With r2SCAN+rVV10, we obtain for Sc7Ga2Te2 [Imm2] a net magnetic moment of 0.0 μB per atom.

With r2SCAN+rVV10, we obtain for BaPd3Si (011) [Imma] a surface energy of 1.2 J/m².

Calculations on Cu2CdIn2Se5 [C2221] with r2SCAN meta-GGA yield a density of 5.65 g/cm³, an energy above competing phases of 5 meV/atom and a cohesive energy of 3.22 eV/atom.

With RPBE, we obtain for Pt4SeS3 [P-4m2] an adsorption energy of O by RPBE of 1.70 eV.

Calculations on spinel ZnIn2O4 (100) [Fd-3m] with the study of adsorption in HSE06+D4 (starting from r2SCAN's structures) yield an adsorption energy of OH by HSE06+D4 of 1.58 eV.

With DFT (PBEsol), we obtain for ZrTe [P-6m2] a density of 7.80 g/cm³, an energy above competing phases of -49 meV/atom and a states at Fermi level of 0.11 per eV per atom.

With HSE06 hybrid DFT, we obtain for Aurivillius-phase CaBi2Ta2O9 [Cmc21] a calculated least direct gap of 4.30 eV.

With strained cells' stresses (r2SCAN+rVV10), we obtain for orthorhombic BiSbSe3 [Pnma] (temperature: 300, carriers: electrons, doping: 19) a longitudinal modulus, as AMSET was given it of 51 GPa.

Calculations on CuZn35O36 [P3m1] with r2SCAN meta-GGA (remark: the magnetic order is undecided) yield a largest atomic moment of 0.67 μB, a magnetisation of 0.01 T and a lead of parallel spins over the best other order of 0.0 meV per magnetic atom.

With r2SCAN meta-GGA, we obtain for Ti4C3N (01-18) [R-3m] a surface energy of 1.7 J/m².

Calculations on CrF3 [R-3c] (ion: F, by: vacancy, directions: 1) with r2SCAN+U (on a learned potential's structures, which DFT didn't relax again where its forces were small, with any size correction from that potential's own relaxations) (remark: here with no correction for the supercell's size) yield a migration barrier for F by vacancies along the easiest path of 0.909 eV.

With RPA, on RPBE's structures, we obtain for Zr2NTe (0001) [P63/mmc] (sites: 2) an adsorption energy of CO in the RPA of -2.08 eV.

With r2SCAN+rVV10, we obtain for RbCuMnTe2 [I-4m2] a formation energy of -0.7 eV per atom.

With r2SCAN meta-GGA, we obtain for Ti2V3C4 (31-2) [C2/m] a surface energy of 1.8 J/m².

Calculations on Y2BiO2 (103) [I4/mmm] with RPBE (remark: on (103), next to O and Y) yield an energy of H2's fragments side by side in RPBE of 0.57 eV.

With HSE06 hybrid DFT, we obtain for RbVN2 [I-42d] a calculated least direct gap of 1.46 eV and a calculated band gap with spin-orbit coupling of 1.38 eV.

With r2SCANh, we obtain for LiNbO3-type ZnTiO3 a calculated least direct gap of 4.30 eV, a density of 5.26 g/cm³ and an energy above competing phases of 35 meV/atom. Experimentally, ZnTiO3 (R-3) has a band gap of 3.1 eV and a density of 5.12 g/cm³ (298 K).

Calculations on HgPb4 (01-15) [R-3m] with r2SCAN meta-GGA (remark: perhaps lowered by a distortion) yield a surface energy of 0.3 J/m².

Calculations on ZnPd7Se16O40 [P-1] with HSE06+D3 yield a net magnetic moment of 0.0 μB per atom.

With r2SCAN meta-GGA, we obtain for Fe3Pt4Ag [P4/mmm] a shear modulus of 68 GPa and a Young's modulus of 184 GPa.

Calculations on Ca3GeO [Pnma] with r2SCAN meta-GGA yield a binding energy of a hydrogen-like donor of 2.8 meV, an orbital radius of a hydrogen-like donor of 84.2 Å and a static permittivity that screens a point charge of 29.2.

With r2SCAN+D4, we obtain for As4Se3 [R-3m] a shear modulus of 23 GPa and a Young's modulus of 57 GPa.

With r2SCAN+rVV10, we obtain for BiAl(BO3)2 [C2] a formation energy of -2.5 eV per atom.

With r2SCAN meta-GGA, we obtain for the (0001) surface of Mn3Pd5Sn2 [R-3m] a work function of 3.9 eV.

Calculations on Ho2Au2In (211) [P4/mbm] with r2SCAN meta-GGA yield a surface energy of 1.1 J/m².

With r2SCAN+rVV10, we obtain for AuCd7Sb16 (010) [I222] a surface energy of 0.4 J/m².

With the study of a defect (r2SCAN, against HSE06's band edges), we obtain for Se_Cl in La2NHCl2 [Ibam] a defect's formation energy in mid-gap, under the growth that favours it of 1.04 eV.

With r2SCAN+rVV10, we obtain for AlTaO4 [C2/m] a net magnetic moment of 0.0 μB per atom.

Calculations on TiSn2O4 [P42/mbc] (ion: O, by: vacancy, directions: 3) with a learned potential (on structures that it relaxed and DFT didn't) yield a migration barrier for O by vacancies in all three directions, by a learned potential of 1.19 eV.

Calculations on Cs3In2Cl9 [R-3c] with r2SCAN meta-GGA yield an electronic permittivity by r2SCAN of 2.69.

Calculations on Ag4CdSi2S7 [Cc] with r2SCAN meta-GGA yield a density of 4.49 g/cm³, an energy above competing phases of 5 meV/atom and a cohesive energy of 3.57 eV/atom.

With r2SCAN meta-GGA, we obtain for ZB InAs a density of 5.53 g/cm³, an energy above competing phases of -310 meV/atom and a cohesive energy of 3.02 eV/atom. Measurements on InAs (F-43m) find a density of 5.66 g/cm³ (sphalerite) and a cohesive energy of 3.13 eV per atom (atomisation enthalpy).